Computed values

Calculations on monoclinic SnSi2O6 (C2) (-2% uniaxial deformation along [100]) with rigid-ion Morse (force field) yield a volume of 14.6 Å³ per atom.